DFT results

## reaction Ti(N(CH3)2)2Cl* → Ti(N(CH3)2)Cl* + N(CH3)2* on Si/Ti-terminated C54-TiSi2(131) (axes a < b < c)
rev-vdW-DF2 results
length of the breaking Ti-N bond in the transition state: 4.06 Å
imaginary frequency of the transition state (magnitude, rigid slab): 35 1/cm
Q$_{ads}$^TS (Bader, net): -0.33 e
ZPE correction to the forward barrier: -0.05 eV